Calculated properties

At the HSE06 on r²SCAN geometries level, an O atom (neighbours Ga at 1.85 Å (which has 4 O), Zn at 1.96 Å (3 O), Ga at 1.97 Å (5 O); 3.08 Å from the defect) at an O vacancy holding one H (charge 0; as H on metal; the missing O was bonded to 2 In and 2 Zn; nearest metals In at 2.0 Å, Zn at 2.2 Å, Zn at 2.2 Å, In at 2.2 Å and Ga at 2.7 Å) in low-density non-crystalline InGaZnO4 (mass density 5.24 g/cm³) (remark: not checked against measurements; a learned potential made the glass; it may ionize in a larger cell; this form is never the stable one in HSE06) shows an isotropic ¹⁷O hyperfine coupling of -72.3 MHz, a principal ¹⁷O hyperfine value (smallest in size) of -60.3 MHz, a principal ¹⁷O hyperfine value (middle in size) of -60.5 MHz and a principal ¹⁷O hyperfine value (largest in size) of -96.2 MHz.
At the LAK on r²SCAN geometries level, an O atom (neighbours Ga at 1.88 Å (which has 3 O), Ga at 1.88 Å (5 O), In at 2.13 Å (5 O); 3.28 Å from the defect) at an O vacancy holding one H (charge 0; as H on metal; the missing O was bonded to 2 Ga and 1 Zn; nearest metals Ga at 2.0 Å, Zn at 2.0 Å, Ga at 2.1 Å, Ga at 3.4 Å and Zn at 3.9 Å) in In-Ga-Zn oxide (amorphous, 1:3:2 metal atomic ratio) (remark: not checked against measurements; a learned potential made the glass; this form is never the stable one in HSE06) shows an isotropic ¹⁷O hyperfine coupling of -70.7 MHz, a principal ¹⁷O hyperfine value (smallest in size) of -61.5 MHz, a principal ¹⁷O hyperfine value (middle in size) of -62.0 MHz and a principal ¹⁷O hyperfine value (largest in size) of -88.6 MHz.
According to r2SCAN meta-GGA, an O atom (neighbours Zn at 2.06 Å (which has 4 O), Zn at 2.08 Å (5 O), In at 2.11 Å (5 O), In at 2.14 Å (4 O); 2.78 Å from the defect) at an O vacancy holding one H (charge 0; as H on metal; the missing O was bonded to 3 In and 1 Zn; nearest metals Zn at 2.3 Å, In at 2.3 Å, In at 2.3 Å, In at 2.6 Å and In at 3.0 Å) in In-Ga-Zn oxide (amorphous, 1:3:6 metal atomic ratio) (remark: not checked against measurements; a learned potential made the glass; it may ionize in a larger cell; this form is never the stable one in HSE06) has an isotropic ¹⁷O hyperfine coupling of -58.5 MHz, a principal ¹⁷O hyperfine value (smallest in size) of -50.4 MHz, a principal ¹⁷O hyperfine value (middle in size) of -50.5 MHz and a principal ¹⁷O hyperfine value (largest in size) of -74.6 MHz.
At the HSE06 on r²SCAN geometries level, an O atom (neighbours Ga at 1.84 Å (which has 5 O), Ga at 1.85 Å (3 O), Zn at 2.04 Å (5 O); 3.39 Å from the defect) at an O vacancy with two H 2.3 and 2.4 Å away (charge +1; as H2; the missing O was bonded to 3 Ga; the metals nearest to the vacant site are Ga at 1.7 Å, Ga at 2.6 Å, Ga at 2.8 Å, Ga at 2.9 Å and Ga at 3.4 Å) in amorphous Ga-Zn oxide (Ga:Zn = 5:1) (remark: not checked against measurements; a learned potential made the glass; this form is never the stable one in HSE06) shows an isotropic ¹⁷O hyperfine coupling of -63.9 MHz, a principal ¹⁷O hyperfine value (smallest in size) of -50.7 MHz, a principal ¹⁷O hyperfine value (middle in size) of -51.4 MHz and a principal ¹⁷O hyperfine value (largest in size) of -89.4 MHz.
According to r2SCAN meta-GGA, an O atom (neighbours Ga at 1.86 Å (which has 4 O), Zn at 2.08 Å (4 O), In at 2.22 Å (4 O), In at 2.31 Å (6 O); 4.06 Å from the defect) at an O vacancy holding one H (charge 0; as H on metal; the missing O was bonded to 1 In and 3 Zn; nearest metals Zn at 1.8 Å, Zn at 2.3 Å, Zn at 2.3 Å, In at 3.1 Å and Zn at 3.6 Å) in In-Ga-Zn oxide (amorphous, 2:1:2 metal atomic ratio) (remark: not checked against measurements; a learned potential made the glass; this form is never the stable one in HSE06) has an isotropic ¹⁷O hyperfine coupling of -37.7 MHz, a principal ¹⁷O hyperfine value (smallest in size) of -27.6 MHz, a principal ¹⁷O hyperfine value (middle in size) of -27.7 MHz and a principal ¹⁷O hyperfine value (largest in size) of -57.8 MHz.
According to LAK on r²SCAN geometries, an O atom (neighbours Zn at 1.85 Å (which has 3 O), Zn at 1.92 Å (4 O), In at 2.09 Å (5 O); 2.56 Å from the defect) at an O vacancy with one H 3.0 Å away (charge 0; as H on metal; the missing O was bonded to 2 In and 2 Zn; the metals nearest to the vacant site are In at 1.8 Å, Zn at 2.1 Å, Zn at 2.1 Å, Zn at 2.5 Å and Zn at 3.4 Å) in In-Ga-Zn oxide (amorphous, 2:1:3 metal atomic ratio) (remark: not checked against measurements; a learned potential made the glass; the structure isn't a minimum in HSE06; this form is never the stable one in HSE06) has an isotropic ¹⁷O hyperfine coupling of -46.6 MHz, a principal ¹⁷O hyperfine value (smallest in size) of -38.8 MHz, a principal ¹⁷O hyperfine value (middle in size) of -38.8 MHz and a principal ¹⁷O hyperfine value (largest in size) of -62.2 MHz.